{"compound": "ZnBe2O3", "space_group": "#36", "method": "r²SCAN, averaged at 300 K, over all directions", "average hole effective mass [m_0]": 1.98}
{"compound": "MgPd2Pb2", "space_group": "#164", "system": "(0001) face, slab: large", "method": "RPBE", "remark": "relaxed again to a c axis 7% longer than its try's", "hydrogen adsorption energy calculated with the RPBE functional [eV]": 0.18, "RPBE adsorption energy of CO [eV]": -0.32, "H adsorption energy minus CO adsorption energy (RPBE) [eV]": 0.50}
{"compound": "TiMnAs", "space_group": "#62", "method": "r²SCAN", "total magnetic moment per atom [μB per atom]": 0.69}
{"compound": "Mo2CCl2", "space_group": "#164", "method": "HSE", "calculated electronic band gap [eV]": 1.24}